Compound; Space group; System; Functional; Remark; Lattice thermal conductivity at 300 K (with only the defect's force-constant change) [W/(m K)]
3C-SiC; F-43m; point defect Mg_C, 1×10²⁰ defects per cm³, +1 charge state, spin 1/2, Mg relaxed to an interstitial-like position next to its vacated site, excluding scattering by free carriers; r²SCAN + T-matrix and Boltzmann transport; "this method missed its lab check on dopants that give free carriers; the defect's scattering is probably a little low; leaves out scattering by the defect's spin or reorientation; may not be converged in the phonon mesh; rough, as its electronic state depends on the k-points"; 149